formula & system & method & remark & principal value of A(⁶⁹Ga) closest to zero [MHz] & ⁶⁹Ga A-tensor eigenvalue of intermediate magnitude [MHz] & largest-magnitude principal value of the ⁶⁹Ga hyperfine tensor [MHz] \\
\hline
wurtzite GaN & Pt dopant on a Ga site, charge -1, spin 1, about C3v symmetry, nucleus: Ga with 4 N at 1.90 to 1.96 Å, 3.03 Å from the atom with the most spin, mean of 3 alike & DFT-HSE06 & the isotropic part lacks core polarization & 17.3 & 17.9 & 23.1 \\
monoclinic Ga$_{2}$O$_{3}$ & Mg dopant on a Ga site next to a S dopant on an O site, charge 0, spin 1/2, on the O site with 3 Ga at a mean 1.91 Å and the Ga site with 6 O at a mean 2.00 Å, about C1 symmetry, nucleus: Ga with 6 O at 1.92 to 2.07 Å, 3.19 Å from the atom with the most spin & DFT-HSE06 & this charge is never the stable one; the isotropic part lacks core polarization & -21.4 & -22.0 & -22.9 \\